Computed values

Compound	Symmetry	Case	Functional	Density of states within about 0.4 eV of the Fermi level [states/eV per atom]
CsAgF3	I4/mcm, tetragonal	neutral missing cesium atom, calculated in a cell of 30 atoms	DFT (LDA)	0.216